Simulation summary

When the reaction SiH3(NiPr2) → SiH2(NiPr2)* + H* (SiH3(NiPr2) = (diisopropylamino)silane) at a full inhibitor layer of aniline (bound by aniline → C6H6N* + ½ H2; 5.4 per nm²), less one molecule per cell, on clean copper (111) surface (1.48 nm² periodic slab, gas held at 10 Pa) is calculated with transition-state theory on optB88-vdW//r2SCAN+rVV10 (remark: not checked against measurements; assumes that the H is carried off; from a constrained structure, not a true saddle; with estimated vibrations), the log10 of the net turnover frequency in s⁻¹ at 150 °C, neglecting competing reactions is -23.1, the log10 of the net turnover frequency in s⁻¹ at 250 °C, neglecting competing reactions is -18.9 and the log10 of the net turnover frequency in s⁻¹ at 350 °C, neglecting competing reactions is -16.1.

We ran transition-state theory on ωB97M-V//r2SCAN+rVV10 on the reaction O-[C3H9Si]* + AlMe3 → O-AlMe2* + [C3H9Si]Me (AlMe3 = trimethylaluminium) at a full inhibitor layer of (dimethylamino)trimethylsilane (bound by SiMe3(NMe2) + H* → SiC3H9* + C2H7N; 2.8 per nm²), less one molecule per cell, on OH-terminated amorphous SiO₂ (4.1 OH nm⁻²) (1.45 nm² periodic slab, gas held at 10 Pa) (remark: not checked against measurements; one patch of a glass that a learned potential made; the slab has a lower form; with estimated vibrations) and found that its log10 of the net turnover frequency in s⁻¹ at 150 °C, neglecting competing reactions is -15.5, its log10 of the net turnover frequency in s⁻¹ at 250 °C, neglecting competing reactions is -12.9 and its log10 of the net turnover frequency in s⁻¹ at 350 °C, neglecting competing reactions is -11.1.

We ran transition-state theory on optB88-vdW//r2SCAN+rVV10 on the reaction C2H3O2* + H2 → AcOH + H* at a full inhibitor layer of acetic acid (bound by AcOH + OH* → C2H3O2* + H2O; 4.5 per nm²) on hydroxylated ZrO₂(-111) in the monoclinic phase, with 4.5 bridging OH/nm² (1.33 nm² periodic slab, gas held at 10 Pa) (remark: r2SCAN+rVV10 missed its lab check on layers' densities and losses; an unconfirmed saddle; the loss may only thin the layer; with estimated vibrations) and found that its log10 of the net turnover frequency in s⁻¹ at 150 °C, neglecting competing reactions is -20.7, its log10 of the net turnover frequency in s⁻¹ at 250 °C, neglecting competing reactions is -15.2, its log10 of the net turnover frequency in s⁻¹ at 350 °C, neglecting competing reactions is -11.6 and its log10 of the net turnover frequency in s⁻¹ at 450 °C, neglecting competing reactions is -8.9.

When the reaction MoCl5 → MoCl4* + Cl* at a full inhibitor layer of aniline (bound by aniline + OH* → C6H6N* + H2O; 2.7 per nm²), less one molecule per cell, on OH-terminated amorphous TiO₂ (4.1 OH nm⁻²) (1.46 nm² periodic slab, gas held at 10 Pa) is calculated with transition-state theory on rev-vdW-DF2//r2SCAN+rVV10 (remark: not checked against measurements; one patch of a glass that a learned potential made; the product can fall back, so it assumes a further step that takes 1 s; with estimated vibrations), the log10 of the net turnover frequency in s⁻¹ at 250 °C, neglecting competing reactions is -4.3, the log10 of the net turnover frequency in s⁻¹ at 400 °C, neglecting competing reactions is -6.4 and the log10 of the net turnover frequency in s⁻¹ at 550 °C, neglecting competing reactions is -7.8.

We ran transition-state theory on ωB97M-V//r2SCAN+rVV10 on the reaction O-[C3H7Cl2Si]* + HfCp(NMe2)3 → O-Hf(C5H5)(NMe2)2* + [C3H7Cl2Si]NMe2 (HfCp(NMe2)3 = (cyclopentadienyl)tris(dimethylamido)hafnium) at a full inhibitor layer of trichloro(propyl)silane (bound by Si(nPr)Cl3 + H* → SiC3H7Cl2* + HCl; 2.5 per nm²) on amorphous HfO2 with 6.7 OH per nm² (1.19 nm² cell, gas at 10 Pa) (remark: not checked against measurements; from a constrained structure, not a true saddle; one patch of a glass that a learned potential made; the final products' energy is unknown; with estimated vibrations) and found that its log10 of the net turnover frequency in s⁻¹ at 150 °C, neglecting competing reactions is -39.3, its log10 of the net turnover frequency in s⁻¹ at 250 °C, neglecting competing reactions is -33.1 and its log10 of the net turnover frequency in s⁻¹ at 350 °C, neglecting competing reactions is -29.0.

When the reaction [C4H9S]* + SiH2(NEt2)2 → NEt2* + [C4H9S]SiH2(NEt2) (SiH2(NEt2)2 = bis(diethylamino)silane) at a full inhibitor layer of butanethiol (bound by BuSH → C4H9S* + ½ H2; 5.9 per nm²), less one molecule per cell, on clean molybdenum (110) surface (1.54 nm² periodic slab, gas held at 10 Pa) is calculated with transition-state theory on rev-vdW-DF2//r2SCAN+rVV10 (remark: not checked against measurements; from a constrained structure, not a true saddle; the final products' energy is unknown; with estimated vibrations), the log10 of the net turnover frequency in s⁻¹ at 150 °C, neglecting competing reactions is -57.6, the log10 of the net turnover frequency in s⁻¹ at 250 °C, neglecting competing reactions is -47.3 and the log10 of the net turnover frequency in s⁻¹ at 350 °C, neglecting competing reactions is -40.2.

When the reaction [C4H9O3P]H* + MoF6 → [C4H9O3P]MoF5* + HF at a full inhibitor layer of butylphosphonic acid (bound by BuPO3H2 → PC4H10O3* + ½ H2; 5.6 per nm²) on bare (100) face of TiN (1.78 nm² periodic slab, gas held at 10 Pa) is calculated with transition-state theory on r2SCAN+rVV10 (remark: not checked against measurements; from a constrained structure, not a true saddle; its electronic state is in doubt; the adsorbed precursor is ionized, so this holds only at about one per cell; the final products' energy is unknown; with estimated vibrations), the log10 of the net turnover frequency in s⁻¹ at 250 °C, neglecting competing reactions is -27.0, the log10 of the net turnover frequency in s⁻¹ at 400 °C, neglecting competing reactions is -21.1 and the log10 of the net turnover frequency in s⁻¹ at 550 °C, neglecting competing reactions is -17.4.

When the reaction N-H* + Hf(OtBu)4 → N-Hf(OtBu)3* + tBuOH (Hf(OtBu)4 = tetrakis(tert-butoxo)hafnium) at a full inhibitor layer of acetic acid (bound by AcOH + NH2* → C2H3O2* + NH3; 4.3 per nm²), less one molecule per cell, on amorphous Si3N4 with 4.3 NH2 and 4.3 NH per nm² (1.16 nm² cell, gas at 10 Pa) is calculated with transition-state theory on r2SCAN+rVV10 (remark: not checked against measurements; crowded by its periodic images; its edge-sharing tetrahedra may be unusually reactive; one patch of a glass that a learned potential made; the slab has a lower form; with estimated vibrations), the log10 of the net turnover frequency in s⁻¹ at 150 °C, neglecting competing reactions is -19.5, the log10 of the net turnover frequency in s⁻¹ at 250 °C, neglecting competing reactions is -17.3 and the log10 of the net turnover frequency in s⁻¹ at 350 °C, neglecting competing reactions is -15.7.

When the reaction O-H* + Hf(NMe2)4 → O-Hf(NMe2)3* + HNMe2 (Hf(NMe2)4 = tetrakis(dimethylamido)hafnium) at a full inhibitor layer of aniline (bound by aniline + OH* → C6H6N* + H2O; 2.7 per nm²), less one molecule per cell, on amorphous MoO3 with 4.1 OH per nm² (a model of molybdenum's native oxide) (1.46 nm² cell, gas at 10 Pa) is calculated with transition-state theory on HSE06-D3(BJ)//r2SCAN+rVV10 (remark: not checked against measurements; from a constrained structure, not a true saddle; one patch of a glass that a learned potential made; the true top may be higher; with estimated vibrations), the log10 of the net turnover frequency in s⁻¹ at 150 °C, neglecting competing reactions is 4.0, the log10 of the net turnover frequency in s⁻¹ at 250 °C, neglecting competing reactions is 4.1 and the log10 of the net turnover frequency in s⁻¹ at 350 °C, neglecting competing reactions is 4.0.

We ran transition-state theory on ωB97M-V//r2SCAN+rVV10 on the reaction O-H* + Mo(NtBu)2(NMe2)2 → O-Mo(NtBu)2(NMe2)* + HNMe2 (Mo(NtBu)2(NMe2)2 = bis(tert-butylimido)bis(dimethylamido)molybdenum) at a full inhibitor layer of ethanol (bound by EtOH + OH* → C2H5O* + H2O; 5.4 per nm²), less one molecule per cell, on OH-terminated amorphous Al₂O₃ (7.2 OH nm⁻²) (1.11 nm² periodic slab, gas held at 10 Pa) (remark: not checked against measurements; crowded by its periodic images; from a constrained structure, not a true saddle; one patch of a glass that a learned potential made; the slab has a lower form; the top may be a constrained point on the way into the layer; with estimated vibrations) and found that its log10 of the net turnover frequency in s⁻¹ at 150 °C, neglecting competing reactions is -22.0, its log10 of the net turnover frequency in s⁻¹ at 250 °C, neglecting competing reactions is -19.3 and its log10 of the net turnover frequency in s⁻¹ at 350 °C, neglecting competing reactions is -17.4.

We ran transition-state theory on r2SCAN+rVV10 on the reaction aniline → C6H6N* + H* (by C-H scission) on clean rhodium (111) surface (0.99 nm² periodic slab, gas held at 10 Pa) (remark: this method missed its lab check on sticking probabilities; assumes that the H is carried off; r2SCAN+rVV10's magnetism here may be an artefact; with estimated vibrations) and found that its log10 of the net turnover frequency in s⁻¹ at 150 °C, neglecting competing reactions is 1.2, its log10 of the net turnover frequency in s⁻¹ at 250 °C, neglecting competing reactions is 3.6, its log10 of the net turnover frequency in s⁻¹ at 350 °C, neglecting competing reactions is 4.3 and its log10 of the net turnover frequency in s⁻¹ at 450 °C, neglecting competing reactions is 4.3.

When the reaction [C5H7O2]* + HfCl4 → Cl* + [C5H7O2]HfCl3* at a full inhibitor layer of acetylacetone (enol) (bound by Hacac + OH* → C5H7O2* + H2O; 2.8 per nm²) on wurtzite CoO(0001) with 5.7 bridging OH per nm² (a model of cobalt's native oxide) (1.40 nm² cell, gas at 10 Pa) is calculated with transition-state theory on HSE06-D3(BJ)//r2SCAN+rVV10 (remark: not checked against measurements; from a constrained structure, not a true saddle; other bonds change too; with estimated vibrations), the log10 of the net turnover frequency in s⁻¹ at 150 °C, neglecting competing reactions is 4.1, the log10 of the net turnover frequency in s⁻¹ at 250 °C, neglecting competing reactions is 4.1 and the log10 of the net turnover frequency in s⁻¹ at 350 °C, neglecting competing reactions is 3.9.

We ran transition-state theory on rev-vdW-DF2//r2SCAN+rVV10 on the reaction [C2H5O]* + MoCl5 → Cl* + [C2H5O]MoCl4 at a full inhibitor layer of ethanol (bound by EtOH → C2H5O* + ½ H2; 5.7 per nm²) on clean ruthenium (0001) surface (1.57 nm² periodic slab, gas held at 10 Pa) (remark: not checked against measurements; a lower path may exist; from a constrained structure, not a true saddle; the adsorbed precursor is ionized, so this holds only at about one per cell; the products lie above the transition state; the separated products may be too high; the top may be a constrained point on the way into the layer; with estimated vibrations) and found that its log10 of the net turnover frequency in s⁻¹ at 250 °C, neglecting competing reactions is 2.1, its log10 of the net turnover frequency in s⁻¹ at 400 °C, neglecting competing reactions is 1.5 and its log10 of the net turnover frequency in s⁻¹ at 550 °C, neglecting competing reactions is 1.1.

When the reaction C4H12NSi* + H2 → C4H13NSi + H* at a full inhibitor layer of bis(dimethylamino)dimethylsilane (bound by SiMe2(NMe2)2 + H* → SiC4H12N* + C2H7N; 3.1 per nm²) on OH-terminated amorphous Ta₂O₅ (4.7 OH nm⁻²) (1.27 nm² periodic slab, gas held at 10 Pa) is calculated with transition-state theory on r2SCAN+rVV10 (remark: this method missed its lab check on layers' densities and losses; from a constrained structure, not a true saddle; one patch of a glass that a learned potential made; the loss may only thin the layer; the slab has a lower form; with estimated vibrations), the log10 of the net turnover frequency in s⁻¹ at 150 °C, neglecting competing reactions is -26.0, the log10 of the net turnover frequency in s⁻¹ at 250 °C, neglecting competing reactions is -20.3, the log10 of the net turnover frequency in s⁻¹ at 350 °C, neglecting competing reactions is -16.4 and the log10 of the net turnover frequency in s⁻¹ at 450 °C, neglecting competing reactions is -13.6.

When the reaction [C4H10O3P]H* + Hf(NMe2)4 → [C4H10O3P]Hf(NMe2)3* + HNMe2 (Hf(NMe2)4 = tetrakis(dimethylamido)hafnium) at a full inhibitor layer of butylphosphonic acid (bound by BuPO3H2 → PC4H10O3* + ½ H2; 5.4 per nm²), less one molecule per cell, on clean tungsten (110) surface (1.48 nm² periodic slab, gas held at 10 Pa) is calculated with transition-state theory on rev-vdW-DF2//r2SCAN+rVV10 (remark: not checked against measurements; a chelated product may be lower; a product has no bond to the surface, and might desorb; other bonds change too; the reference layer relaxed to a lower form; with estimated vibrations), the log10 of the net turnover frequency in s⁻¹ at 150 °C, neglecting competing reactions is -18.3, the log10 of the net turnover frequency in s⁻¹ at 250 °C, neglecting competing reactions is -16.1 and the log10 of the net turnover frequency in s⁻¹ at 350 °C, neglecting competing reactions is -14.6.

We ran transition-state theory on r2SCAN+rVV10 on the reaction Ru(tmm)(CO)3 → Ru(tmm)(CO)2* + CO (Ru(tmm)(CO)3 = tricarbonyl(trimethylenemethane)ruthenium) at a full inhibitor layer of bis(dimethylamino)dimethylsilane (bound by SiMe2(NMe2)2 + H* → SiC4H12N* + C2H7N; 1.4 per nm²) on Cu2O(100) with 5.6 bridging OH per nm² (a model of copper's native oxide) (1.43 nm² cell, gas at 10 Pa) (remark: not checked against measurements; with estimated vibrations) and found that its log10 of the net turnover frequency in s⁻¹ at 150 °C, neglecting competing reactions is -13.0, its log10 of the net turnover frequency in s⁻¹ at 250 °C, neglecting competing reactions is -10.8 and its log10 of the net turnover frequency in s⁻¹ at 350 °C, neglecting competing reactions is -9.2.